Simulation summary

crystal; space group; functional; highest phonon at Γ without the LO shift by r2SCAN [cm⁻¹]; top of the phonon spectrum by r2SCAN [cm⁻¹]
Ta5Nb4Ni28; C2/m; r2SCAN, harmonic; 260; 267